tetragonal zircon BVO, (101) surface, Bi termination above 2 O, from the bulk band edges | hybrid DFT (HSE06) | EA 2.82 eV
Sc2CrF8 in C2/m, monoclinic, (221) surface, F (out of CrF2) termination above 2 F, Sc (out of ScF) and ScF, from the bulk band edges | hybrid DFT (HSE06) | EA 2.60 eV
Y3VO7 in C222_1, orthorhombic, (110) surface, O termination above O and O, from the bulk band edges | hybrid DFT (HSE06) | EA 4.28 eV
NpI3 in Cmcm, (041) surface, ending in I over I, I, Np and I, from the bulk band edges | r2SCAN+rVV10 | EA 4.17 eV
Mg2Al2Se5 in P-3m1, (0001) surface, ending in Se over Al, from the bulk band edges | r2SCAN+rVV10 | EA 3.35 eV
YIrF7 in P2_1/c, monoclinic, (100) surface, F termination above F, from the bulk band edges | hybrid DFT (HSE06) | EA 6.96 eV
PbVO3Cl in Pnma, orthorhombic, (101) surface, Cl termination above Pb, Cl, O and Pb, from the bulk band edges | hybrid DFT (HSE06) | EA 4.86 eV
CaMgMnF6 in P-31c, trigonal, (10-11) surface, F (out of MgF) termination above F, Mn and MgF, from the bulk band edges | r2SCAN+U | EA 1.97 eV
Sr2Mg(BO3)2 in C2/m, monoclinic, (20-1) surface, BO termination above Sr, from the bulk band edges | DFT (r2SCAN) | EA 0.55 eV
Y3Si5ON9 in Pbcm, orthorhombic, (010) surface, SiO (out of SiON2) termination above 2 N, from the bulk band edges | hybrid DFT (HSE06) | EA 2.52 eV
AlTiNbO6 in P4_2nm, tetragonal, (100) surface, 3 O termination above AlTiNb, from the bulk band edges | DFT (r2SCAN) | EA 5.51 eV
Sr2CuF6 in Cmce, orthorhombic, (001) surface, a half-occupied layer of F termination above 2 F and Sr2Cu, from the bulk band edges | hybrid DFT (HSE06) | EA 3.15 eV